ωB97M-V/C-PCM//B3LYP-D4 predicts that aqueous Si–N cleavage of the Si(OH)3-NHSi(OH)3 cluster model of SiN_x with water as the reactant and NH3 as the promoter (plus 3 explicit H2O, etchant conc. 1 M, proceeding associatively on a path other than the lowest found) (remark: this method missed its lab check; ωB97M-V's Si-N barriers are far below those from measured etch rates) has an effective activation Gibbs energy at 25 °C (maximum rise above the lowest preceding minimum, reactants included) of 78.0 kJ mol⁻¹.